Calculated properties

r2SCAN+rVV10 predicts that S3 Sb1 Sc1 in P21/m has a bulk modulus B0 of 36 GPa.
r2SCAN gives Al1 Sr1 Zn3 in I4mm a formation energy from the elements of -0.25 eV atom⁻¹.
r2SCAN predicts that Sr2Cu(AsO4)2 in C2/m has a conduction-band effective mass of 9.30 m_0.
r2SCAN predicts that Ni1 Pt8 W2 in C2/m has a Bader volume averaged over W sites of 12.6 Å3, a Bader volume averaged over Ni sites of 10.5 Å3 and a Bader volume averaged over Pt sites of 16.1 Å3.